- LaCu6Si2 in P4/mmm, Sb substituting for Si, 25% Sb: r2SCAN meta-GGA lattice constant a 4.190 Å, lattice constant c 7.834 Å, mean distance from the doped site to its 6 nearest neighbours 2.624 Å, change in volume per atom 4.613 %
- FeCo2Si in Fm-3m, Hf(Fe), 1 in 8: PBEsol+DMFT largest lasting moment of a d shell in the paramagnet 2.484 μB, largest instantaneous moment of a d shell 2.697 μB
- orthorhombic lanthanum orthotantalate, Y(Ta), 1 in 4: MS2 (remark: doubtful: it includes the strain energy of another functional's geometry) substitution energy 2.57 eV
- Al3FeTi2 in P6_3/mmc, (10-10) facet, 8.7 Å film: DFT (PBEsol) density of states within about 0.2 eV of the Fermi level 1.091 states/eV per atom, spin polarisation near the Fermi level 3.34 %, largest spin moment on one atom 0.421 μB
- BaCaZn2Ga2 in P-3m1, Tl substituting for Ga, 1 in 8: HSE06 hybrid DFT density of states within about 0.4 eV of the Fermi level 0.396 states/eV per atom
- Ru2ScZr2Mg in I4mm: optB86b-vdW density of states within about 0.4 eV of the Fermi level 0.668 states/eV per atom
- CuNi8 in I4/mmm: DFT-LDA net moment 0.48 μB per atom
- NbVC in P3m1, P substituting for C (next to 6 V), 1 in 12: r2SCAN meta-GGA lattice constant a 3.055 Å, lattice constant c 14.23 Å, mean distance from the doped site to its 6 nearest neighbours 2.221 Å, change in volume per atom 2.099 %